Computed values

TaNb2WRu2 (P4mm), -0.75% biaxial strain in the (110) plane / DFT-r2SCAN / strain perpendicular to the (110) plane: 0.788 %
Sr3Ru2SnO9 (P4/mmm), biaxially strained by -1% in the (110) plane / DFT-PBE / strain perpendicular to the (110) plane: 0.764 %
D023 HfAl3 (I4/mmm), +3% biaxial strain in the (110) plane / DFT-r2SCAN / strain perpendicular to the (110) plane: -0.904 %
TiTaRu2 (P4/mmm), biaxially strained by +2% in the (110) plane / DFT-PBEsol / strain perpendicular to the (110) plane: -2.050 %
Ca2MgPbGe2 (P-4m2), biaxially strained by -2.4% in the (110) plane / DFT-PBE / strain perpendicular to the (110) plane: 1.339 %
LaIrP (I41md), -1.5% biaxial strain in the (110) plane / DFT-r2SCAN / strain perpendicular to the (110) plane: 1.670 %
In4SbAs2P (P-42m), -3% biaxial strain in the (110) plane / DFT-PBEsol / strain perpendicular to the (110) plane: 2.505 %
SnSi2 (I-4m2), biaxially strained by +0.8% in the (110) plane / DFT-r2SCAN / strain perpendicular to the (110) plane: -0.645 %
Ba2ScGaO4F2 (I4/mmm), biaxially strained by +0.5% in the (110) plane / DFT (LDA) / strain perpendicular to the (110) plane: -0.378 %
CdMgZn2Se4 (P-42m), biaxially strained by +0.8% in the (110) plane / DFT-PBE / strain perpendicular to the (110) plane: -0.634 %
RuNiAl2 (P4/mmm), biaxially strained by +2% in the (110) plane / DFT-PBEsol / strain perpendicular to the (110) plane: -1.176 %
Cr3P (I-42m), biaxially strained by -3% in the (110) plane / DFT-PBE / strain perpendicular to the (110) plane: 2.413 %